Si, vanadium interstitial defect, charge +1, spin 2, about D2d symmetry, nucleus: Si with 4 Si at 2.33 to 2.41 Å and 1 V at 2.48 Å, 2.48 Å from the atom with the most spin, mean of 4 alike by PBEsol on HSE06 geometries (remark: the ground state is unsure; not a gapped ground state in this method) → Voronoi spin population of the atom 0.106 electrons
3C-SiC, O–vacancy complex (OC–VSi), 3C polytype, charge 0, spin 1, about C3v symmetry, nucleus: Si with 4 C at 1.88 to 1.89 Å, 4.66 Å from the atom with the most spin, mean of 6 alike by HSE06 → Voronoi spin population of the atom 0.004 electrons, site-projected net spin of p character (PAW sphere) 0.002 electrons, atomic d spin population ρ<sub>d</sub> (PAW sphere) 0.001 electrons